compound; symmetry; system; method; calculated minimum direct energy gap [eV]
LiLa2CuO2S2; P-4m2; +1.6% biaxial strain in the (100) plane, other dimensions held; HISS; 3.721